| Crystal | Space group | Case | Functional | Result |
|---|---|---|---|---|
| Pd₅Se | No. 12 | - | DFT-PBEsol | ΔH_f -0.11 eV atom⁻¹ |
| Zr₃Ir₂PdAl₃ | - | film, in (10-10) orientation,, about 12 Å thick (on the ordered crystal's own axes), with Ti for the outermost Zr | DFT (LDA) | DOS near E_F (about ±0.2 eV) 0.675 states/eV per atom |